Calculated properties

the reactant complex of the gas-phase ligand exchange CuI + Al(CH3)2Cl → CuCl + Al(CH3)2I, singlet; ωB97X-D3(BJ); interatomic distance R(Cu-I) for the bond cleaved during the reaction 2.44 angstrom; copper-iodine bond order from Mayer analysis for the bond that the reaction breaks 0.78; interatomic distance R(Al-Cl) for the bond cleaved during the reaction 2.12 angstrom; aluminum-chlorine bond order from Mayer analysis for the bond that the reaction breaks 1.14; copper–chlorine distance for the bond that the reaction forms 3.70 angstrom; Cu-Cl Mayer bond order (bond formed by the reaction) 0.00